DFT results

We ran HISS on an H-containing As vacancy near the interface of Al2O3 on an As-terminated In0.5Ga0.5As(001) surface (at a depth of 1.1 Å in In0.5Ga0.5As, measured from interface 1 between its upper As-terminated (001) face and Al2O3) (remark: one site in one model; one charge is only metastable; its depth differs with its charge; the same calculation in HSE06 missed its lab check) and found that its (+2/0) charge transition level above the VBM of In0.5Ga0.5As is 0.97 eV and its (+1/0) charge transition level above the VBM of In0.5Ga0.5As is 0.99 eV.